DFT results

According to r2SCAN, tetragonal ScZrTi2As2 (I4mm, #107) (at the lattice parameters of ScZrTi2Sb2) has a mean distance to the nearest neighbour of 2.852 Å and a mean distance from the As site to its 9 nearest neighbours of 2.892 Å. According to r2SCAN, trigonal LiTiTe2 (P-3m1, #164) (at the lattice parameters of LiScTe2) has a mean distance to the nearest neighbour of 2.926 Å and a mean distance from the Ti site to its 6 nearest neighbours of 2.885 Å. According to r2SCAN, trigonal ZrMo2SiC4 (P3m1, #156) (under biaxial strain of +1% in the (10-10) plane, other dimensions fixed) has a mean distance to the nearest neighbour of 1.994 Å, a shortest distance from Si to its first shell of neighbours of 1.872 Å and a longest distance from Si to its first shell of neighbours of 2.058 Å. At the r2SCAN level, Cs2HfF6 (P-3m1) (on the lattice of Fr2HfF6) shows a mean distance to the nearest neighbour of 2.272 Å and a mean distance from the Cs site to its 12 nearest neighbours of 3.286 Å. At the HSE06+D3 level, monoclinic HfS3 (P2_1/m, #11) (uniaxial [010] strain of +4.5%, laterally clamped) shows a mean distance to the nearest neighbour of 2.326 Å, a shortest distance from Hf to its first shell of neighbours of 2.600 Å and a longest distance from Hf to its first shell of neighbours of 2.703 Å. At the r2SCAN level, α-NaFeO2-type SrHfN2 (under biaxial strain of +2% in the (0001) plane, other dimensions fixed) shows a mean distance to the nearest neighbour of 2.375 Å, a shortest distance from Sr to its first shell of neighbours of 2.662 Å and a longest distance from Sr to its first shell of neighbours of 2.662 Å. According to r2SCAN, rhombohedral Zr2Ir3Al2 (R-3m, #166) (at the lattice parameters of Zr2Ir3In2) has a mean distance to the nearest neighbour of 2.686 Å and a mean distance from the Al site to its 11 nearest neighbours of 2.985 Å. At the r2SCAN level, tetragonal K2GeCl6 (I4/m, #87) (applied [100]–[001] shear of +3%) shows a mean distance to the nearest neighbour of 2.527 Å, a shortest distance from Cl to its first shell of neighbours of 2.305 Å and a longest distance from Cl to its first shell of neighbours of 2.310 Å. At the r2SCAN level, rhombohedral ordered Hg0.8Zn0.2S0.8Se0.2 (R3m, #160) (at the lattice parameters of Cd4ZnS4Se) shows a mean distance to the nearest neighbour of 2.484 Å and a mean distance from the Hg site to its 4 nearest neighbours of 2.549 Å. At the r2SCAN level, rhombohedral ordered Cd0.8Hg0.2Te (R3m, #160) (applied [11-20]–[0001] shear of +3%) shows a mean distance to the nearest neighbour of 2.836 Å, a shortest distance from Hg to its first shell of neighbours of 2.840 Å and a longest distance from Hg to its first shell of neighbours of 2.850 Å. At the r2SCAN level, CsKO2Cl (Cm) (on the lattice of CsRbO2Cl) shows a mean distance to the nearest neighbour of 2.387 Å and a mean distance from the K site to its 7 nearest neighbours of 3.054 Å. At the r2SCAN level, orthorhombic NiAlGa (Amm2, #38) (at the lattice parameters of NiZnGa) shows a mean distance to the nearest neighbour of 2.448 Å and a mean distance from the Al site to its 10 nearest neighbours of 2.629 Å. According to PBEsol, cubic MnAlTe (F-43m, #216) (at the lattice parameters of MnRhTe) has a mean distance to the nearest neighbour of 2.624 Å and a mean distance from the Al site to its 8 nearest neighbours of 2.624 Å. According to r2SCAN, cubic V4FeW3 (Im-3m, #229) (applied [110]–[001] shear of +1.8%) has a mean distance to the nearest neighbour of 2.593 Å, a shortest distance from V to its first shell of neighbours of 2.593 Å and a longest distance from V to its first shell of neighbours of 2.638 Å. At the r2SCAN level, Pd2Sn3 (P-3m1) (on the lattice of Pd2Ga3) shows a mean distance to the nearest neighbour of 2.537 Å and a mean distance from the Sn site to its first shell of neighbours of 2.767 Å. At the r2SCAN level, cubic RuCo2Ga (Fm-3m, #225) (at the lattice parameters of FeCo2Ga) shows a mean distance to the nearest neighbour of 2.456 Å and a mean distance from the Ru site to its 8 nearest neighbours of 2.456 Å.